Simulation summary

Formula, Case, Functional, Result
gaseous S(OH), -, ωB97M-V//PBE0-D3(BJ), spin multiplicity of the lowest-energy spin state 2
gaseous NiCp2, name: bis(cyclopentadienyl)nickel, ωB97M-V//ωB97X-D3(BJ), ground-state 2S + 1 value 3
gaseous Ru(chd)(CO)⁻, "anion of: carbonyl(1,3-cyclohexadiene)ruthenium", ωB97M-V//ωB97X-D3(BJ), ground-state 2S + 1 value 2
gaseous SnMe2(tBu)⁺, cation of: (tert-butyl)dimethyltin, ωB97M-V//ωB97X-D3(BJ), ground-state 2S + 1 value 1
gaseous B(AsH3), name: (arsine)boron, ωB97M-V//ωB97X-D3(BJ), ground-state 2S + 1 value 2
gaseous Mo(NMe2), name: (dimethylamido)molybdenum, ωB97M-V//ωB97X-D3(BJ), ground-state 2S + 1 value 6
gaseous WO2F⁺, cation of: fluorodioxotungsten, ωB97M-V//ωB97X-D3(BJ), ground-state 2S + 1 value 1
gaseous RhBr(CO)⁻, anion of: bromo(carbonyl)rhodium, ωB97M-V//ωB97X-D3(BJ), ground-state 2S + 1 value 2
gaseous CrO2⁺, cation of: chromium dioxide, ωB97M-V//ωB97X-D3(BJ), ground-state 2S + 1 value 2
gaseous PbI2, -, ωB97M-V//PBE0-D3(BJ), spin multiplicity of the lowest-energy spin state 1
gaseous W(C2Me2)(CO)4⁻, anion of: (2-butyne)tetracarbonyltungsten, ωB97M-V//ωB97X-D3(BJ), ground-state 2S + 1 value 2
gaseous RhO2⁻, anion of: rhodium dioxide, ωB97M-V//ωB97X-D3(BJ), ground-state 2S + 1 value 1
gaseous MoOCl(NMe2)⁻, anion of: chloro(dimethylamido)oxomolybdenum, ωB97M-V//ωB97X-D3(BJ), ground-state 2S + 1 value 2
gaseous Sn(OAc)⁻, "rearranged, anion of: (acetato)tin", ωB97M-V//ωB97X-D3(BJ), ground-state 2S + 1 value 3
gaseous ZrHF2⁻, anion of: difluorohydridozirconium, ωB97M-V//ωB97X-D3(BJ), ground-state 2S + 1 value 1
gaseous NFBr⁻, "in loosely held pieces, anion of: bromofluoronitrogen", ωB97M-V//ωB97X-D3(BJ), ground-state 2S + 1 value 3